Calculations on AgNaCl2 (P-3m1, #164) (-0.75% equibiaxial strain in (0001)) with DFT (PBEsol) yield a hole effective mass (harmonic mean over directions) of 1.313 m0, an E(ε) − E(0) of 0.386 meV/atom and an average of the two in-plane principal stresses (tension taken as positive) of -0.304 GPa.